Simulation summary

Calculations on BaTiIrGa [F-43m] with r²SCAN yield a volume per atom of 19.5 Å3/atom.